Calculated properties

Formula & Space group & Case & observed & Theory & Calculated band gap [eV] \\
\hline
Cu$_{2}$NNi$_{2}$ & P4/mmm & uniaxial strain ∥ [110]: +0.8% & - & PBE & 0.00 \\
Al$_{2}$HfO$_{6}$Pb & Imm2 & - & - & HSE06@PBE & 4.52 \\
BiGeMgN & P3m1 & - & - & r2SCAN & 0.00 \\
S$_{2}$W & P6$_{3}$/mmc & under 2 GPa pressure & S2W (layer-type, P63/mmc) at ambient pressure: band gap 1.35 eV & GW (G0W0@LDA) & 1.13 \\
PY & F$\bar{4}$3m & - & PY (Fm-3m): band gap 1.0 eV & PBE & 1.64 \\
GaP & - & - & band gap 2.3 eV (zincblende, 300 K) & LAK & 2.29 \\
GeSi5N8 & Pm & +1% uniaxial strain along [010] & - & GFN1-xTB (tight binding) & 3.90 \\
AlAs$_{4}$B$_{3}$ & P$\bar{4}$3m & -4.5% equibiaxial strain in (001), other strain components zero & - & RPBE+D3 & 0.53 \\